PBE0-D3(BJ) run on gaseous MgHCl finished: total dipole moment = 1.58 D, energy of the highest-lying occupied molecular orbital = -8.28 eV, calculated HOMO-LUMO separation = 7.23 eV, zero-point energy (ZPE) = 16.6 kJ mol⁻¹, standard molar entropy S°_m(298 K) = 240 J/(mol K), strongest infrared absorption peak, harmonic wavenumber = 318 cm-1
LAK on r2SCAN geometries run on amorphous multicomponent oxide with In, Ga and Zn cations in a mole ratio of 2:2:1, O atom (bonded to 3 In; to 3 In and 1 Zn without the defect; 3.31 Å from the defect) at interstitial H (charge -1; as a hydroxyl; nearest metals Zn at 2.5 Å, In at 2.7 Å, Zn at 2.7 Å, In at 3.0 Å and Ga at 3.1 Å) (remark: such values missed their lab check; a learned potential made the glass; metals trap two of the electrons, and in HSE06 such forms are almost never as stable as charge +1) finished: electric quadrupole coupling constant C_Q of the O-17 nucleus = 4.48 MHz
PBEsol run on Ni2Si (Pnma), antisite disorder, long-range order parameter 0.51, where 1 is ordered and 0 random (remark: the lattice partly rebuilt itself on relaxing; a cell changed shape, which a film might not allow) finished: rms displacement u_rms of atoms from their lattice sites = 0.43 Å, largest principal strain against the perfect crystal at equal volume (in any cell, uncertain by up to 2 points) = 5.6 %
PBEsol ΔSCF on r2SCAN+rVV10 geometries run on F/Si(111) (1 ML, one F on each top Si), surface Si atom (bonded to 3 Si, and to Cl of the adsorbate; 1.6 Å below the adsorbate-free surface's top heavy atom) beside reacted HfCl4 (split into Cl3FHf (with F from the slab, on F) and Cl (on Si)), adsorbate coverage of 0.87 per nm² (remark: its lab check passed, but had no case like this; an idealized termination; other products may be lower) finished: E_B(Si 2p3/2) (adsorbate-free surface E_vac = 0, calibrated to one experimental line) = 106.72 eV, Si 2p3/2 chemical shift referenced to the substrate's own Si 2p3/2 line = 0.66 eV
optB88-vdW//rev-vdW-DF2 run on surface reaction Al(Me-amd)I(ads) → AlI(ads) + Me-amd(ads) on NiAl(110) with mixed Al/Ni termination, Me-amd: N,N'-dimethylacetamidinate (remark: the same calculation in rev-vdW-DF2 missed its lab check; only an estimate, as no saddle converged; the top lies below the separated reactants or products) finished: forward activation barrier from the adsorbed reactant = 0.53 eV
r2SCAN+rVV10 run on a-SiO2 (4.1 OH/nm²), reaction [C7H17NO2Si]H* + Ru(EtCp)2 → [C7H17NO2Si]Ru(EtCp)* + EtCpH (Ru(EtCp)2 = bis(ethylcyclopentadienyl)ruthenium) at a full inhibitor layer of (3-aminopropyl)triethoxysilane (bound by APTES + H* → SiC7H18NO2* + C2H6O; 1.4 per nm²), less one molecule per cell,, surface cell area 1.45 nm² (remark: an unconfirmed saddle; one patch of a glass that a learned potential made; the slab has a lower form) finished: q_B(reacting N, TS) from Bader charge analysis = -1.05 e, q_B(reacting H, TS) from Bader charge analysis = 0.29 e, q_B(reacting Ru, TS) from Bader charge analysis = 0.79 e, q_B(reacting C, TS) from Bader charge analysis = -0.12 e
r2SCAN run on C dangling bond (backed by three C, a C on a Si site of the top layer) with N in place of the C near the interface of SiO2 on the polar faces of 4H-SiC (model 4), 1.1 Å deep in 4H-SiC, interface 1, Si-face (0001) 4H-SiC/SiO2 (remark: one site in one model; not checked against measurements) finished: passivation reaction energy (negative if exothermic) exchanging atoms with N2 molecules and graphite (Fermi level at mid-gap of 4H-SiC) = 0.52 eV
DD-PBE0 on HSE06 geometries run on monoclinic ZrO2, tin at the zirconium position, charge +1, spin 1/2, about C1 symmetry, nucleus: Sn with 7 O at 2.03 to 2.41 Å, part of the defect, 2.17 Å from the atom with the most spin finished: site spin magnetisation (Voronoi-cell integration) = -0.006 electrons
HSE06 on r2SCAN geometries run on a-InGaZnO4 (cooling rate 3 K/ps), In atom (bonded to 4 O; 2.58 Å from the defect) at interstitial H (charge -1; as a hydroxyl; nearest metals Ga at 2.5 Å, Zn at 2.5 Å, In at 2.6 Å, In at 2.6 Å and Zn at 3.3 Å) (remark: such values missed their lab check, which had only other elements; a learned potential made the glass; it may ionize in a larger cell; metals trap two of the electrons, and in HSE06 such forms are almost never as stable as charge +1) finished: QCC C_Q for In-115 = -173 MHz
LAK on r2SCAN geometries run on amorphous form of Ga2O3, H atom (neighbours Ga at 1.56 Å (which has 3 O), Ga at 2.04 Å (3 O); nearest O at 2.55 and 2.56 Å) at an O vacancy holding one H (charge -1; as H on metal; the missing O was bonded to 3 Ga; nearest metals Ga at 1.5 Å, Ga at 1.7 Å, Ga at 2.2 Å, Ga at 2.9 Å and Ga at 3.4 Å) (remark: such values missed their lab check, which had only other elements; a learned potential made the glass; metals trap two of the electrons, and in HSE06 such forms are almost never as stable as charge +1; includes a lasting rearrangement of the glass) finished: ²H QCC (C_Q) = 0.083 MHz, quadrupole asymmetry parameter η = 0.16
RPBE ΔSCF on r2SCAN+rVV10 geometries run on 0.25 ML O(hcp)/Ru(0001)-(2×2), C atom (bonded to 2 H, N and C; C-N 1.41 Å, C-C 1.51 Å) of intact adsorbed NEt3, adsorbate coverage of 0.99 per nm² (remark: not checked against measurements) finished: core-level C 1s binding-energy shift (relative to C bonded to 2 H, N and C in gaseous NEt3, after adding the adsorbate-free surface's work function) = -0.82 eV
r2SCAN + harmonic transition-state theory run on a regular O atom near the interface of amorphous Al2O3 on amorphous InGaZn4O7, 3.8 Å into the amorphous InGaZn4O7 from interface 2, total charge +1, reaction: among the atoms of O-H, a step that breaks Zn-O, Zn-O and O-H and forms Zn-O and O-H (remark: one path at one site in one model; a more direct path may be much lower; only H's modes are counted; no tunnelling; not checked against measurements) finished: k_f,H/k_f,D at 125 °C = 3.4, k_f,H/k_f,D at 400 °C = 2.1, deuterium kinetic isotope effect (k_H/k_D) for the backward reaction at 125 °C = 3.6, deuterium kinetic isotope effect (k_H/k_D) for the backward reaction at 400 °C = 2.2
r2SCAN+rVV10 run on bare Cu(111) slab, reaction HfCp(NMe2)3 → C11H22HfN3* + H* (by C-H scission; HfCp(NMe2)3 = (cyclopentadienyl)tris(dimethylamido)hafnium) at a full inhibitor layer of ethanethiol (bound by EtSH → C2H5S* + ½ H2; 6.1 per nm²), less one molecule per cell,, surface cell area 1.48 nm² (remark: the inhibitors move aside, over an unknown barrier) finished: q_B(reacting Cu, TS) from Bader charge analysis = 0.06 e, q_B(reacting C, TS) from Bader charge analysis = 0.51 e, q_B(reacting H, TS) from Bader charge analysis = -0.23 e
r2SCAN + a Boltzmann size-effect model run on YCo2Si2 (I4/mmm), monocrystalline with (101) top facet, current flow in the plane of that facet and normal to [010], zero surface specularity (remark: not checked against measurements; its bulk resistivity comes from a calculation that missed its lab check) finished: ρ(295 K) of a square wire, w = h = 5 nm = 28.5 μΩ-cm, ρ(295 K) of a square wire, w = h = 10 nm = 18.6 μΩ-cm, ρ(295 K) of a square wire, w = h = 20 nm = 13.7 μΩ-cm
RPBE//rev-vdW-DF2 run on Al(CH3)2Br* dissociation to Al(CH3)2* + Br* at the (110) surface of molybdenum (remark: an earlier saddle may be higher; a reactant or product has no intact minimum) finished: transition-state energy referenced to the vapor-phase reactant = -1.24 eV
HSE06 on r2SCAN geometries run on amorphous In-Ga-Zn oxide (In:Ga:Zn = 1:3:2), O atom (bonded to 2 Ga and 2 Zn at 1.82 to 2.41 Å), defect-free, quenched sample 2 (remark: such values missed their lab check; a learned potential made the glass) finished: electric quadrupole coupling constant C_Q of the O-17 nucleus = -4.06 MHz
r2SCAN ΔSCF on r2SCAN+rVV10 geometries run on Ir(111)-(2×2)-O (θ = 1/4, fcc sites), N atom (bonded to 2 C, and to Ir of the surface) of intact adsorbed pyridine, adsorbate coverage of 0.98 per nm² (remark: not checked against measurements; at best metastable, as a reacted form is lower) finished: core-level N 1s binding-energy shift (relative to N bonded to 2 C in gaseous pyridine, after adding the adsorbate-free surface's work function) = 0.54 eV, initial-state part of the N 1s shift (relative to N bonded to 2 C in gaseous pyridine, after adding the adsorbate-free surface's work function) = 3.48 eV, final-state (screening) part of the N 1s shift (relative to N bonded to 2 C in gaseous pyridine, after adding the adsorbate-free surface's work function) = -2.94 eV
B2GP-PLYP-D3(BJ)//ωB97X-D3(BJ) run on gaseous WS, name: tungsten monosulfide (remark: the singlet is spin-contaminated, so the true gap is probably about twice this; a ground state's spin is unsure; spin-contaminated) finished: ΔE_elec(singlet − triplet) = 0.22 eV
transition-state theory on ωB97M-V//r2SCAN+rVV10 run on a-Al2O3 (7.2 OH/nm²), MoO2Cl2 adsorbed on a full inhibitor layer of benzenethiol (bound by PhSH + OH* → C6H5S* + H2O; 2.7 per nm²), less one molecule per cell,, cell footprint 1.11 nm², gas pressure set to 10 Pa (remark: not checked against measurements; one patch of a glass that a learned potential made; the slab has a lower form; with estimated vibrations) finished: log10 θ_mol,eq (fractional, non-reactive) at 400 °C = -4.7
r2SCAN+rVV10 run on unsupported (111) nanosheet comprising 2 cationic layers of orthorhombic Pbcn-HfO2, pristine surface, indexed using lattice parameters 4.9, 5.7 and 5.2 Å (remark: not checked against measurements) finished: surface energy (mean of both faces) = 1.67 J/m², energy measured from that of the bulk P21/c monoclinic structure = 1373.5 meV per cation, energy of the uncleaved crystal above the bulk monoclinic phase (space group P21/c) = 120.4 meV per cation, absolute electrostatic potential energy difference between the vacuum regions on either side of the slab = 0.00 eV
DD-PBE0 + transition-state theory with r2SCAN prefactors run on interstitial H in amorphous Ga-Zn-O with an Ga/Zn atomic ratio of 1/1, sample-averaged (remark: a learned potential made the glass; the activation energy is too high, to judge by measurements) finished: log₁₀ D_q (cm² s⁻¹), q = +1, at 100 °C = -17.9, log₁₀ D_q (cm² s⁻¹), q = +1, at 200 °C = -14.4, log₁₀ D_q (cm² s⁻¹), q = +1, at 300 °C = -12.1, log₁₀ D_q (cm² s⁻¹), q = +1, at 400 °C = -10.5
a collision-limit estimate on PBE0-D3(BJ) run on gas-phase reaction NFCl2 → NFCl + Cl (remark: not checked against measurements) finished: upper-limit estimate of log10(k_∞ / s⁻¹) at T = 200 °C = 1.5, upper-limit estimate of log10(k_∞ / s⁻¹) at T = 300 °C = 4.2, upper-limit estimate of log10(k_∞ / s⁻¹) at T = 400 °C = 6.1
rev-vdW-DF2 run on Al(CH3CH(CH2)CH3)(Me-amd) adsorbed on Al-terminated θ-CuAl2(001), Me-amd: N,N'-dimethylacetamidinate (remark: this method missed its lab check) finished: formation energy (reference phases: Al(s), CH4(g), NH3(g), H2(g)) = 4.36 eV
HSE06 run on interstitial H2O (molecular or as 2 OH) in a-In-Ga-Zn-O with In:Ga:Zn = 10:1:1, Fermi level at the conduction band minimum, against water vapour (remark: a learned potential made the glass; not checked against measurements, and a related check on crystals missed; without dispersion) finished: standard deviation over sites beside voids of the formation energy (charge 0, as two hydroxyls) = 0.19 eV, standard deviation over sites beside voids of the formation energy (charge 0, as a whole molecule) = 0.40 eV
transition-state theory on rev-vdW-DF2//r2SCAN+rVV10 run on bare W(110) slab, reaction Hf(NO3)4 → HfN4O12* (with its ring open) at a full inhibitor layer of butanethiol (bound by BuSH → C4H9* + S* + ½ H2; 2.7 per nm²), less one molecule per cell,, cell footprint 1.48 nm², gas pressure set to 10 Pa (remark: not checked against measurements; a higher saddle may lie on the way; an upper limit; with estimated vibrations) finished: log10 of the probability of reaction per gas-surface collision at 250 °C = 0.0
r2SCAN-D4//ωB97X-D3(BJ) run on electron-impact dissociative attachment of SiHBrI gas forming SiHBr and I⁻ (remark: not checked against measurements) finished: thermochemical threshold at 0 K = -0.77 eV
LAK on r2SCAN geometries run on amorphous In-Ga-Zn oxide (In:Ga:Zn = 3:2:1), In atom (neighbours O at 2.10, 2.11, 2.14, 2.19, 2.20 and 2.33 Å; nearest metal Ga at 3.01 Å; 4.39 Å from the defect) at interstitial H (charge 0; as H on metal; nearest metals Zn at 1.7 Å, Zn at 2.3 Å, Ga at 2.9 Å, Ga at 3.2 Å and Ga at 3.3 Å) (remark: a learned potential made the glass; the structure isn't a minimum in HSE06; this form is never the stable one in HSE06) finished: atomic s spin population ρ_s in the PAW sphere = 0.001 electrons, α minus β p-electron population in the atom's PAW sphere = 0.002 electrons, spin-up minus spin-down d occupation in the atom's PAW sphere = 0.002 electrons
ωB97M-V//ωB97X-D3(BJ) run on the gas-phase dissociation SiMe(OH)3⁺ → Si(OH)3⁺ + CH3 (remark: not checked against measurements) finished: E_diss at 0 K = 0.88 eV
ωB97M-V//ωB97X-D3(BJ) run on reaction W(CO)4(NH3)⁺(g) → W(CO)3(NH3)⁺(g) + CO(g) (remark: not checked against measurements; far from the other functionals) finished: E_diss at 0 K = 1.60 eV
optB86b-vdW run on anti-aligned PtS2-on-H-MoTe2 bilayer in the AbA AcB registry, stacking listed bottom to top, anions in uppercase, layers strained to a common in-plane lattice constant (remark: not checked against measurements) finished: potential step (top vacuum minus bottom vacuum) = -164.4 mV
ωB97M-V//PBE0-D3(BJ) run on gas-phase reaction TiCp(OiPr)3 → TiCp(OH)(OiPr)2 + propene (remark: not checked against measurements) finished: ΔH(298 K) of reaction = 72.4 kJ mol⁻¹, reaction Gibbs energy, Δ_rG, at T = 298 K and p = 1 bar = 19 kJ mol⁻¹, reaction Gibbs energy, Δ_rG, at T = 500 K and p = 1 bar = -20 kJ mol⁻¹, reaction Gibbs energy, Δ_rG, at T = 700 K and p = 1 bar = -59 kJ mol⁻¹
B2GP-PLYP-D3(BJ)//ωB97X-D3(BJ) run on gas-phase dissociative electron attachment e⁻ + GeMe2F → GeMe2⁻ + F (remark: not checked against measurements) finished: thermochemical threshold at 0 K = 3.88 eV